1. monoclinic HfO2 (P21/c, monoclinic), O_i–Sn_Hf center, charge -1, spin 1/2, about C1 symmetry, nucleus: Hf with 8 O at 2.06 to 2.32 Å, 2.1 Å from the atom with the most spin: DD-PBE0 on HSE06 geometries (remark: this charge is never the stable one) Voronoi spin population of the atom -0.015 electrons
2. c-Si, Sn_Si–Au_Si center, charge +1, spin 1, about C3v symmetry, nucleus: Si with 4 Si at 2.36 to 2.37 Å, 5.73 Å from the atom with the most spin, mean of 3 alike: r2SCAN on HSE06 geometries (remark: the ground state is unsure) Voronoi spin population of the atom 0.023 electrons
3. 4H-SiC (P63mc, hexagonal), N_C–C_Si center, 4H polytype, charge 0, spin 1/2, on the hexagonal site of C and the quasi-cubic site of Si, about Cs symmetry, nucleus: C with 3 C at 1.57 Å, part of the defect and with the most spin: r2SCAN on HSE06 geometries Voronoi spin population of the atom 0.596 electrons
4. baddeleyite (ZrO2), Sr_Zr–Nb_Zr center, charge -2, spin 1/2, about C1 symmetry, nucleus: Zr with 7 O at 2.06 to 2.27 Å, 3.41 Å from the atom with the most spin: DD-PBE0 on HSE06 geometries Voronoi spin population of the atom 0.008 electrons
5. zinc blende GaP (F-43m, cubic), Hg_Ga center, charge 0, spin 1/2, about Cs symmetry, nucleus: P with 4 Ga at 2.36 to 2.37 Å, 3.76 Å from the atom with the most spin, mean of 2 alike: r2SCAN on HSE06 geometries (remark: probably depends on the cell's size; sensitive to the k-mesh) Voronoi spin population of the atom 0.038 electrons